First-principles data

At the r²SCAN level, a neutral vacant sulfur site (site 1 of 8) in trigonal MoNb2SnS8 (P3m1, No. 156) (36-atom cell, from the pure elements) (remark: doubtful: it includes the strain energy of another functional's geometry) shows a defect formation enthalpy ΔH_f of 2.33 eV.
According to vdW-DF-cx, a neutral scandium antisite on the lanthanum site in monoclinic LaScO3 (lanthanum scandium oxide) (P2_1/m, No. 11) (30-atom cell, from the pure elements) (remark: doubtful: it includes the strain energy of another functional's geometry) has a defect formation enthalpy ΔH_f of 1.13 eV.